Simulation summary

## LiInOTe in Pmm2, no. 25, +0.8% (001) biaxial strain
r²SCAN results
calculated band gap E_g: 0.00 eV

## Y3GaAl2N6 in P3m1, no. 156
PET-OMat-S (machine-learned potential) results
c44: 27.15 GPa

## TlO4Cl in F-43m, no. 216, -1.5% (001) biaxial strain
PET-OMAD-S (machine-learned potential) results
energy relative to the unstrained structure: 0.685 meV atom⁻¹
mean in-plane stress σ_∥ (positive = tensile): -0.414 GPa

## Ge3Si in P-4m2, no. 115
rev-vdW-DF2 results
remark: doubtful: the gap is so narrow that the bands may be crossed or inverted
calculated band gap E_g: 0.12 eV

## Ta2W2S5Se3 in Cm, +4.5% biaxial strain in the (100) plane, other dimensions held
PBE+D3(BJ) results
calculated band gap E_g: 0.00 eV

## SrCaO2 in P-6m2
PBE+D3 results
electron band mass: 0.73 mₑ

## SnCdTe2 in P4/mmm, no. 123
PET-OMAD-S (machine-learned potential) results
frequency of the lowest Γ-point optical mode (negative values denote imaginary frequencies): 28.51 cm-1

## MgZnAl4O8 in F-43m, no. 216, +1.5% (001) biaxial strain
GGA-PBE results
orientationally averaged effective hole mass (harmonic average): 1.060 mₑ
energy relative to the unstrained structure: 3.230 meV atom⁻¹
mean in-plane stress σ_∥ (positive = tensile): 3.630 GPa